Ti3Pt4Sb4 (space group I-42m); DFT (r2SCAN); volumetric mass density 9.98 g/cc; energy above the lowest-energy combination of other phases -138 meV atom⁻¹; cohesive energy 5.14 eV/atom